[HSE06-D3(BJ)//r²SCAN+rVV10 with a ωB97M-V cluster correction] otherwise hydrogen-terminated Si(001) 2x1 surface, reaction Si4H10(g) → Si2H5* + Si2H5* (dissociative adsorption) at the two atoms of one dimer (bare Si and bare Si), slab model with a 2.36 nm² lateral cell (remark: not checked against measurements): energy of adsorption before reaction, with negative values for bound states = -0.95 eV, product energy referenced to the separated reactants = -3.04 eV
[rev-vdW-DF2//r²SCAN+rVV10] α-cristobalite SiO2(101) at a single-silanol coverage of 4.9 groups/nm², etch step (*O)SiF3 + HCl(g) → *OH + SiClF3(g) (HCl breaking the last Si-O back bond), simulation box with 1.63 nm² in-plane area (remark: not checked against measurements): energy change on adsorption of the intact reactant (negative if bound) = -0.40 eV, ΔE_rxn with reactants and products at infinite separation = 0.42 eV, reaction energy before product desorption (relative to isolated reactants) = 0.15 eV, desorption energy of the gas-phase product = 0.27 eV
[RPBE//r²SCAN+rVV10] clean Si0.5Ge0.5(001)-2×1, strained to the lattice of Si (−2.0%), reaction SiH2Cl2(g) → SiHCl2* + H* (dissociative adsorption; SiHCl2 goes to the Si atom and H to the Ge atom) at the two atoms of one dimer (bare Si and bare Ge), 2.36 nm² cell (remark: not checked against measurements; one random arrangement of the alloy): energy of adsorption before reaction, with negative values for bound states = 0.12 eV, product energy referenced to the separated reactants = -1.20 eV
[ωB97M-V//r²SCAN+rVV10 with a CCSD(T) cluster correction] 4H-SiC(0001), with one H on each top Si atom, reaction Si-H* + SiMe3(NMe2) → Si-SiMe3* + HNMe2 (ligand exchange on a hydrogen-ended surface), slab model with a 0.98 nm² lateral cell (remark: not checked against measurements; on the hexagonally stacked one of this polytype's two terraces): energy of adsorption before reaction, with negative values for bound states = -0.52 eV, energy of the separated products relative to the separated reactants = 0.71 eV, energy of the adsorbed products relative to the separated reactants, before desorption = 0.36 eV, product desorption energy = 0.35 eV
[RPBE//r²SCAN+rVV10] hydroxylated monoclinic ZrO2(-111), with 4.5 bridging OH per nm², etch step HF(g) → F (on 1 Zr) + H (on 1 O) (HF splitting its H-F bond, starting over Zr and O), simulation box with 1.33 nm² in-plane area (remark: not checked against measurements): energy change on adsorption of the intact reactant (negative if bound) = -0.39 eV, relative energy of the product (separated reactants = 0) = -0.74 eV
[r²SCAN+rVV10] TiN(100) surface without adsorbates, reaction Si2Cl6 → SiCl3* + SiCl3* (dissociative adsorption; SiCl3 = trichlorosilyl), slab model with a 1.16 nm² lateral cell (remark: not checked against measurements): energy of adsorption before reaction, with negative values for bound states = -3.07 eV, product energy referenced to the separated reactants = -2.90 eV, reaction energy at the most stable site found, from separated reactants to product = -3.40 eV
[ωB97M-V//r²SCAN+rVV10] Si0.75Ge0.25(001)-2×1 with H surface coverage, in-plane lattice constant fixed to that of Si (ε = −1.0%), reaction Ge2H6(g) + H* → GeH3* + GeH4(g) (exchange with a surface group; the molecule's Ge atom gives one of its own H atoms to the leaving group, and takes the surface's) at a surface Si atom, slab model with a 2.36 nm² lateral cell (remark: not checked against measurements; one random arrangement of the alloy): energy of adsorption before reaction, with negative values for bound states = -0.50 eV, energy of the separated products relative to the separated reactants = -0.16 eV, energy of the adsorbed products relative to the separated reactants, before desorption = -0.37 eV, product desorption energy = 0.21 eV
[HSE06-D3(BJ)//r²SCAN+rVV10] H-terminated AlN(0001), reaction NH2(g) + H* → NH3(g) (abstraction by a radical) at a surface Al atom, three out of four top-layer atoms carry H, 1.00 nm² simulation cell (remark: not checked against measurements): energy of adsorption before reaction, with negative values for bound states = -2.42 eV, energy of the separated products relative to the separated reactants = -1.12 eV, energy of the adsorbed products relative to the separated reactants, before desorption = -3.79 eV, product desorption energy = 2.67 eV
[r²SCAN+rVV10] amorphous InGaZnO4 with an areal OH density of 6.9 groups/nm², reaction O-H* + HfCl4 → O-HfCl3* + HCl (first ligand exchange), slab model with a 1.16 nm² lateral cell (remark: not checked against measurements; a more strongly bound state lies off this path; one patch of a glass that a learned potential made): energy of adsorption before reaction, with negative values for bound states = -2.75 eV
[rev-vdW-DF2//r²SCAN+rVV10] clean Si(001)-(2×1) with a single substitutional P in the top layer, at the nearest equivalent site not directly bonded to the reaction site, reaction GeH4(g) → GeH3* + H* (dissociative adsorption) at the two atoms of one dimer (bare Si and bare Si), slab model with a 2.36 nm² lateral cell (remark: not checked against measurements): energy of adsorption before reaction, with negative values for bound states = -0.36 eV, product energy referenced to the separated reactants = -2.22 eV
[rev-vdW-DF2//r²SCAN+rVV10] α-Al2O3 (0001), clean surface, ligand transfer O* + NbF5 → O-NbF4* + F*, which hands F to a top Al atom (originally bonded to 3 O), periodic surface cell, 1.37 nm² in area (remark: not checked against measurements): energy of adsorption before the reaction step (negative if bound) = -3.99 eV, energy of reaction, separated reactants to product = -4.08 eV
[ωB97M-V//r²SCAN+rVV10] bare β-Ga2O3(010), reaction SiMe3(NMe2) → SiMe3* + NMe2* (dissociative adsorption), slab model with a 1.37 nm² lateral cell (remark: not checked against measurements): energy of adsorption before reaction, with negative values for bound states = -2.11 eV, product energy referenced to the separated reactants = -3.60 eV
[rev-vdW-DF2//r²SCAN+rVV10] α-AlF3(01-12) with one added AlF3 unit, ligand transfer F* + AlCl2(CH3) → Cl* + AlFCl(CH3), which hands Cl to the added Al atom (originally bonded to 5 F), 1.92 nm² cell (remark: not checked against measurements): energy of adsorption before the reaction step (negative if bound) = -2.32 eV, ΔE (separated reactants → separated products) = 0.24 eV, ΔE from separated reactants to adsorbed products, prior to desorption = -1.24 eV, E_des of the gaseous product = 1.48 eV, energy of the separated products relative to the separated reactants, in the most stable surface configuration found = 0.06 eV
[r²SCAN+rVV10] clean (111) surface of Rh, reaction SiMe3(NMe2) → SiMe3* + NMe2* (dissociative adsorption), slab model with a 0.99 nm² lateral cell (remark: not checked against measurements; r2SCAN+rVV10's magnetism here may be an artefact): energy of adsorption before reaction, with negative values for bound states = -1.53 eV, product energy referenced to the separated reactants = -1.86 eV
[RPBE//r²SCAN+rVV10] GaAs(110) clean surface, reaction Mg(C5H5)2(g) → MgC5H5* + C5H5* (dissociative adsorption; MgC5H5 goes to the Ga atom and C5H5 to the As atom) at two top atoms that surface each other across a trough (bare Ga and bare As), slab model with a 1.35 nm² lateral cell (remark: not checked against measurements): energy of adsorption before reaction, with negative values for bound states = 0.43 eV, product energy referenced to the separated reactants = 1.99 eV
[RPBE//r²SCAN+rVV10] hydroxylated monoclinic HfO2(-111) surface with terminal and bridging OH densities of 2.3 and 2.3 nm⁻², respectively, reaction O-H* + Si(nPr)Cl3 → O-Si(nPr)Cl2* + HCl (first ligand exchange), slab model with a 1.31 nm² lateral cell (remark: not checked against measurements; that state lies past the path's highest saddle): energy of adsorption before reaction, with negative values for bound states = 0.26 eV
[HSE06-D3(BJ)//r²SCAN+rVV10] Ge(100)-(2×1), with one H on each dimer atom, etch step (*Ge)2(*GeH)GeH + H2O(g) → (*Ge)2(*GeH)Ge(OH) + H2(g) (H2O replacing H), 1.28 nm² cell (remark: not checked against measurements): energy change on adsorption of the intact reactant (negative if bound) = -0.24 eV, ΔE_rxn with reactants and products at infinite separation = 0.12 eV, reaction energy before product desorption (relative to isolated reactants) = 0.04 eV, desorption energy of the gas-phase product = 0.08 eV
[RPBE//r²SCAN+rVV10] YF3 (010) surface, ligand transfer F* + Al(CH3)3 → CH3* + AlF(CH3)2, which hands CH3 to a top Y atom (originally bonded to 8 F), periodic surface cell, 1.66 nm² in area (remark: not checked against measurements): energy of adsorption before the reaction step (negative if bound) = 0.07 eV, ΔE (separated reactants → separated products) = 0.90 eV, ΔE from separated reactants to adsorbed products, prior to desorption = 0.30 eV, E_des of the gaseous product = 0.60 eV
[RPBE//r²SCAN+rVV10] β-Si3N4(0001), surface coverage 6.0 NH2 nm⁻² and 6.0 NH nm⁻², reaction N-Ta(NMe2)4* + NH3 → N-Ta(NH2)(NMe2)3* + HNMe2 (co-reactant's ligand exchange; following N-H* + Ta(NMe2)5 → N-Ta(NMe2)4* + HNMe2; the grafted Ta is bonded to one NH of the surface), slab model with a 1.50 nm² lateral cell (remark: not checked against measurements): energy of adsorption before reaction, with negative values for bound states = 0.08 eV, energy of the separated products relative to the separated reactants = -0.48 eV, energy change from the separated reactants to the separated products, at the energetically preferred site found = -0.63 eV, energy of the adsorbed products relative to the separated reactants, before desorption = 0.39 eV, product desorption energy = -0.87 eV
[r²SCAN+rVV10] GaN(10-10) clean surface, reaction NH2N(CH3)2(g) → NH2* + N(CH3)2* (dissociative adsorption; NH2 goes to the N atom and N(CH3)2 to the Ga atom) at two top atoms that surface each other across a trough (bare Ga and bare N), slab model with a 1.32 nm² lateral cell (remark: not checked against measurements): energy of adsorption before reaction, with negative values for bound states = -2.32 eV, product energy referenced to the separated reactants = -1.59 eV
[HSE06-D3(BJ)//r²SCAN+rVV10] fluorinated (111)-oriented slab of bixbyite In2O3 with 3.4 × 10¹⁴ fluorine atoms per cm², ligand transfer F* + SiHCl(CH3)2 → H* + SiFCl(CH3)2, which hands H to a top In atom (originally bonded to 3 O and 3 F), periodic surface cell, 1.78 nm² in area (remark: not checked against measurements): energy of adsorption before the reaction step (negative if bound) = -0.58 eV, ΔE (separated reactants → separated products) = 0.11 eV, ΔE from separated reactants to adsorbed products, prior to desorption = -0.61 eV, E_des of the gaseous product = 0.72 eV
[ωB97M-V//r²SCAN+rVV10] β-ZrF4(-111) surface, ligand transfer F* + SiCl4 → Cl* + SiFCl3, which hands Cl to a top Zr atom (originally bonded to 6 F), periodic surface cell, 1.80 nm² in area (remark: not checked against measurements): energy of adsorption before the reaction step (negative if bound) = -0.56 eV, ΔE (separated reactants → separated products) = -0.23 eV, ΔE from separated reactants to adsorbed products, prior to desorption = -0.65 eV, E_des of the gaseous product = 0.42 eV
[ωB97M-V//r²SCAN+rVV10] MgCl2(10-14), ligand transfer Cl* + Hhfac → hfac* + HCl, which hands hfac to a top Mg atom (originally bonded to 5 Cl), 1.56 nm² cell (remark: not checked against measurements): energy of adsorption before the reaction step (negative if bound) = -0.89 eV, ΔE (separated reactants → separated products) = -0.02 eV, ΔE from separated reactants to adsorbed products, prior to desorption = -0.20 eV, E_des of the gaseous product = 0.17 eV
[ωB97M-V//r²SCAN+rVV10] hydroxylated (0001) surface of wurtzite-type ZnO, bearing 5.6 bridging OH groups per square nanometre, reaction O-H* + HfCl4 → O-HfCl3* + HCl (first ligand exchange), slab model with a 1.08 nm² lateral cell (remark: not checked against measurements; a more strongly bound state lies off this path; the polar slab has an unscreened field): energy of adsorption before reaction, with negative values for bound states = -3.76 eV